Calculated properties

r²SCAN + T-matrix and Boltzmann transport gives the Zn_Al defect in sapphire (Al₂O₃) (q = -1, defect density 1×10²⁰ cm⁻³, without phonon-carrier scattering, orientational average) (remark: this method missed its lab check on dopants that give free carriers) a κ_lat at room temperature with the defects modeled as pure mass disorder of 35.0 W/(m K). HSE06 (partly with r²SCAN force constants) + T-matrix and Boltzmann transport predicts that the B_N defect in β-Si₃N₄ (P6₃/m) (2c position of the N sublattice (on the triad axis), uncharged, B displaced from the site on relaxation, 1E20 defects/cm3) (remark: the same calculation in r2SCAN missed its lab check; this method makes the pure crystal's conductivity far too high) has a phonon thermal conductivity normal to the c-axis at room temperature of 99.7 W/(m K) and a lattice contribution to the thermal conductivity in the c direction at room temperature of 201 W/(m K). PBEsol (partly with r²SCAN force constants) + T-matrix and Boltzmann transport predicts that the Cuᵢ defect in Mg1 O1 (+1 charge state, 1 × 10²⁰ defects per cm³, excluding phonon scattering by free carriers) (remark: the same calculation in r2SCAN missed its lab check on dopants that give free carriers; the defect's scattering is probably a little low; may not be converged in the phonon mesh; rough, as an atom is too loosely held to be harmonic) has a lattice thermal conductivity κ_L at room temperature for a boundary mean free path of 20 nm of 14.4 W/(m K), a lattice thermal conductivity κ_L at room temperature for a boundary mean free path of 100 nm of 21.1 W/(m K) and a lattice thermal conductivity κ_L at room temperature for a boundary mean free path of 1000 nm of 26.8 W/(m K). r²SCAN + T-matrix and Boltzmann transport predicts that the Fe_In defect in In1 P1 (1 × 10^20 defects per cm^3, each with charge -1 and 4 unpaired electrons, no phonon scattering by free carriers) (remark: this method missed its lab check on dopants that give free carriers; leaves out scattering by the defect's spin or reorientation) has a κ_lat at room temperature with the defects modeled as pure mass disorder of 41.6 W/(m K). PBEsol (partly with r²SCAN force constants) + T-matrix and Boltzmann transport predicts that the B_Si defect in Si (-1 charge state, 1 × 10²⁰ defects per cm³, excluding phonon scattering by free carriers) (remark: the same calculation in r2SCAN missed its lab check on dopants that give free carriers) has a lattice thermal conductivity κ_L at room temperature for a boundary mean free path of 20 nm of 13.1 W/(m K), a lattice thermal conductivity κ_L at room temperature for a boundary mean free path of 100 nm of 27.7 W/(m K) and a lattice thermal conductivity κ_L at room temperature for a boundary mean free path of 1000 nm of 54.1 W/(m K). PBEsol (partly with r²SCAN force constants) + T-matrix and Boltzmann transport predicts that the Hᵢ defect in monoclinic Ga₂O₃ (q = +1, defect density 1×10²⁰ cm⁻³, without phonon-carrier scattering, orientational average) (remark: the same calculation in r2SCAN missed its lab check on dopants that give free carriers; the defect's scattering is probably a little low; rough, as an atom is too loosely held to be harmonic) has a lattice thermal conductivity κ_L at room temperature for a boundary mean free path of 20 nm of 5.33 W/(m K), a lattice thermal conductivity κ_L at room temperature for a boundary mean free path of 100 nm of 8.35 W/(m K) and a lattice thermal conductivity κ_L at room temperature for a boundary mean free path of 1000 nm of 12.3 W/(m K). PBEsol (partly with r²SCAN force constants) + T-matrix and Boltzmann transport predicts that Be on Ge's site in zinc-blende GeSi (F-43m) (ordered model, charge -2, no free-carrier scattering, 1e20 defects/cm³) (remark: the same calculation in r2SCAN missed its lab check on dopants that give free carriers; from a small supercell, whose images affect the defect strongly; the real, disordered material conducts heat much less well) has a κ_lat at room temperature with the defects modeled as pure mass disorder of 73.8 W/(m K) and a κ_lat at room temperature with the defect modeled as a pure force-constant perturbation of 88.9 W/(m K). PBEsol (partly with r²SCAN force constants) + T-matrix and Boltzmann transport predicts that the Si_C defect in C (Fd3̄m) (1 × 10²⁰ neutral defects per cubic centimeter) (remark: the same calculation in r2SCAN missed its lab check) has a κ_lat at room temperature with the defects modeled as pure mass disorder of 1070 W/(m K) and a κ_lat at room temperature with the defect modeled as a pure force-constant perturbation of 1240 W/(m K). HSE06 (partly with r²SCAN force constants) + T-matrix and Boltzmann transport gives F on O's site in monoclinic HfO2 (P21/c) (threefold O site, charge -1, no free-carrier scattering, 1e20 defects/cm³, averaged over directions) (remark: the same calculation in r2SCAN missed its lab check on dopants that give free carriers; the defect's scattering is probably a little low; the change in the bonds probably reaches beyond the atoms calculated; the host's anharmonic force constants fit less well than usual) a lattice thermal conductivity κ_L at room temperature for a boundary mean free path of 20 nm of 4.84 W/(m K), a lattice thermal conductivity κ_L at room temperature for a boundary mean free path of 100 nm of 7.38 W/(m K) and a lattice thermal conductivity κ_L at room temperature for a boundary mean free path of 1000 nm of 10.3 W/(m K). r²SCAN + T-matrix and Boltzmann transport predicts that the Hᵢ defect in cassiterite (SnO₂) (q = +1, defect density 1×10²⁰ cm⁻³, without phonon-carrier scattering, orientational average) (remark: this method missed its lab check on dopants that give free carriers; the defect's scattering is probably a little low) has a κ_L (300 K, massless defect, IFC perturbation only) of 41.9 W/(m K). PBEsol (partly with r²SCAN force constants) + T-matrix and Boltzmann transport gives the Sn_C defect in 4H-SiC (4H, hex. C site, net charge +1, 1 unpaired spin, 1E+20 defects/cc, excl. free-carrier scattering, orientation avg.) (remark: the same calculation in r2SCAN missed its lab check on dopants that give free carriers; the defect's scattering is probably a little low; leaves out scattering by the defect's spin or reorientation; rough, as its electronic state depends on the k-points; sensitive to a small gap between the defect's levels) a lattice thermal conductivity κ_L at room temperature for a boundary mean free path of 20 nm of 21.9 W/(m K), a lattice thermal conductivity κ_L at room temperature for a boundary mean free path of 100 nm of 41.3 W/(m K) and a lattice thermal conductivity κ_L at room temperature for a boundary mean free path of 1000 nm of 61.5 W/(m K). HSE06 (partly with r²SCAN force constants) + T-matrix and Boltzmann transport gives the Mgᵢ defect in Ga1 In1 O4 Zn1 (R3m) (orientationally averaged, ordered configuration, +2 charge state, without scattering by free carriers) (remark: the same calculation in r2SCAN missed its lab check on dopants that give free carriers; the defect's scattering is probably a little low; the real, disordered material conducts heat much less well) a lattice thermal conductivity (LTC) with 1 × 10^17 defects/cm^3 at room temperature of 25.4 W/(m K), a lattice component of the thermal conductivity at room temperature with 1 × 10¹⁸ defects per cm³ of 25.3 W/(m K), a phonon contribution to the thermal conductivity at room temperature with 1 × 10¹⁹ defects per cm³ of 24.4 W/(m K), a κ_latt(300 K) at a defect concentration of 1×10²⁰ cm⁻³ of 20.0 W/(m K) and a κ_L at room temperature with 1 × 10²¹ defects/cm³ of 11.9 W/(m K). PBEsol (partly with r²SCAN force constants) + T-matrix and Boltzmann transport predicts that the phosphorus monovacancy (V_P) in zinc-blende AlP (F4̄3m) (+3 charge state, 1 × 10²⁰ defects per cm³, excluding phonon scattering by free carriers) (remark: the same calculation in r2SCAN missed its lab check on dopants that give free carriers; the defect's scattering is probably a little low; a lower structure may have been missed; this charge state may not be the stable one) has a lattice thermal conductivity κ_L at room temperature for a boundary mean free path of 20 nm of 7.70 W/(m K), a lattice thermal conductivity κ_L at room temperature for a boundary mean free path of 100 nm of 13.2 W/(m K) and a lattice thermal conductivity κ_L at room temperature for a boundary mean free path of 1000 nm of 20.4 W/(m K). PBEsol (partly with r²SCAN force constants) + T-matrix and Boltzmann transport gives the Asᵢ defect in bixbyite In₂O₃ (defect charge +3, carrier-phonon scattering not included) (remark: the same calculation in r2SCAN missed its lab check on dopants that give free carriers; the defect's scattering is probably a little low; rough, as an atom is too loosely held to be harmonic) a lattice thermal conductivity (LTC) with 1 × 10^17 defects/cm^3 at room temperature of 12.7 W/(m K), a lattice component of the thermal conductivity at room temperature with 1 × 10¹⁸ defects per cm³ of 12.3 W/(m K), a phonon contribution to the thermal conductivity at room temperature with 1 × 10¹⁹ defects per cm³ of 9.91 W/(m K) and a κ_latt(300 K) at a defect concentration of 1×10²⁰ cm⁻³ of 5.04 W/(m K). PBEsol (partly with r²SCAN force constants) + T-matrix and Boltzmann transport gives the oxygen monovacancy (V_O) in monoclinic ZrO₂ (P2₁/c) (threefold-coordinated O site, +2 charge state, free-carrier scattering neglected, directionally averaged) (remark: the same calculation in r2SCAN missed its lab check on dopants that give free carriers; the defect's scattering is probably a little low; the host's anharmonic force constants fit less well than usual; a lower structure may have been missed; this charge state may not be the stable one) a lattice thermal conductivity (LTC) with 1 × 10^17 defects/cm^3 at room temperature of 10.7 W/(m K), a lattice component of the thermal conductivity at room temperature with 1 × 10¹⁸ defects per cm³ of 10.7 W/(m K), a phonon contribution to the thermal conductivity at room temperature with 1 × 10¹⁹ defects per cm³ of 10.5 W/(m K), a κ_latt(300 K) at a defect concentration of 1×10²⁰ cm⁻³ of 9.07 W/(m K) and a κ_L at room temperature with 1 × 10²¹ defects/cm³ of 5.28 W/(m K). HSE06 (partly with r²SCAN force constants) + T-matrix and Boltzmann transport predicts that the Moᵢ defect in Al1 N1 (defect charge q = 0, orientation-averaged) (remark: the same calculation in r2SCAN missed its lab check; from a small supercell, whose images affect the defect strongly) has a lattice thermal conductivity (LTC) with 1 × 10^17 defects/cm^3 at room temperature of 339 W/(m K), a lattice component of the thermal conductivity at room temperature with 1 × 10¹⁸ defects per cm³ of 331 W/(m K), a phonon contribution to the thermal conductivity at room temperature with 1 × 10¹⁹ defects per cm³ of 269 W/(m K), a κ_latt(300 K) at a defect concentration of 1×10²⁰ cm⁻³ of 122 W/(m K) and a κ_L at room temperature with 1 × 10²¹ defects/cm³ of 36.0 W/(m K). r²SCAN + T-matrix and Boltzmann transport predicts that Ge on Ga's site in wurtzite GaN (P63mc) (charge +1, no free-carrier scattering, 1e20 defects/cm³, averaged over directions) (remark: this method missed its lab check on dopants that give free carriers; the defect's scattering is probably a little low) has a lattice thermal conductivity κ_L at room temperature for a boundary mean free path of 20 nm of 20.1 W/(m K), a lattice thermal conductivity κ_L at room temperature for a boundary mean free path of 100 nm of 55.6 W/(m K) and a lattice thermal conductivity κ_L at room temperature for a boundary mean free path of 1000 nm of 127 W/(m K). r²SCAN + T-matrix and Boltzmann transport gives the B_Ga defect in Ga1 Sb1 (1 × 10²⁰ neutral defects per cubic centimeter) (remark: this method missed its lab check) a lattice thermal conductivity κ_L at room temperature for a boundary mean free path of 20 nm of 3.79 W/(m K), a lattice thermal conductivity κ_L at room temperature for a boundary mean free path of 100 nm of 8.06 W/(m K) and a lattice thermal conductivity κ_L at room temperature for a boundary mean free path of 1000 nm of 16.4 W/(m K). r²SCAN + T-matrix and Boltzmann transport gives the Feᵢ defect in As1 Ga1 (uncharged, 2 unpaired e⁻) (remark: this method missed its lab check; leaves out scattering by the defect's spin or reorientation) a lattice thermal conductivity (LTC) with 1 × 10^17 defects/cm^3 at room temperature of 42.5 W/(m K), a lattice component of the thermal conductivity at room temperature with 1 × 10¹⁸ defects per cm³ of 42.2 W/(m K), a phonon contribution to the thermal conductivity at room temperature with 1 × 10¹⁹ defects per cm³ of 39.6 W/(m K), a κ_latt(300 K) at a defect concentration of 1×10²⁰ cm⁻³ of 27.5 W/(m K) and a κ_L at room temperature with 1 × 10²¹ defects/cm³ of 12.1 W/(m K). PBEsol (partly with r²SCAN force constants) + T-matrix and Boltzmann transport predicts that the Sb_Be defect in wurtzite BeO (+1 charge state, 1 × 10²⁰ defects per cm³, excluding phonon scattering by free carriers) (remark: the same calculation in r2SCAN missed its lab check on dopants that give free carriers; the defect's scattering is probably a little low) has a phonon thermal conductivity normal to the c-axis at room temperature of 111 W/(m K) and a lattice contribution to the thermal conductivity in the c direction at room temperature of 122 W/(m K). HSE06 (partly with r²SCAN force constants) + T-matrix and Boltzmann transport predicts that the S_As defect in cubic BAs (+1 charge state, 1 × 10²⁰ defects per cm³, excluding phonon scattering by free carriers) (remark: the same calculation in r2SCAN missed its lab check on dopants that give free carriers) has a lattice thermal conductivity κ_L at room temperature for a boundary mean free path of 20 nm of 20.9 W/(m K), a lattice thermal conductivity κ_L at room temperature for a boundary mean free path of 100 nm of 64.5 W/(m K) and a lattice thermal conductivity κ_L at room temperature for a boundary mean free path of 1000 nm of 162 W/(m K). r²SCAN + T-matrix and Boltzmann transport gives the C_B defect in c-BP (defect charge +1, carrier-phonon scattering not included) (remark: this method missed its lab check on dopants that give free carriers) a lattice thermal conductivity (LTC) with 1 × 10^17 defects/cm^3 at room temperature of 473 W/(m K), a lattice component of the thermal conductivity at room temperature with 1 × 10¹⁸ defects per cm³ of 473 W/(m K), a phonon contribution to the thermal conductivity at room temperature with 1 × 10¹⁹ defects per cm³ of 470 W/(m K), a κ_latt(300 K) at a defect concentration of 1×10²⁰ cm⁻³ of 448 W/(m K) and a κ_L at room temperature with 1 × 10²¹ defects/cm³ of 335 W/(m K). HSE06 (partly with r²SCAN force constants) + T-matrix and Boltzmann transport predicts that the As_Zn defect in O1 Zn1 (q = +3, defect density 1×10²⁰ cm⁻³, without phonon-carrier scattering, orientational average) (remark: the same calculation in r2SCAN missed its lab check on dopants that give free carriers; the defect's scattering is probably a little low) has a lattice thermal conductivity κ_L at room temperature for a boundary mean free path of 20 nm of 7.30 W/(m K), a lattice thermal conductivity κ_L at room temperature for a boundary mean free path of 100 nm of 11.7 W/(m K) and a lattice thermal conductivity κ_L at room temperature for a boundary mean free path of 1000 nm of 18.6 W/(m K).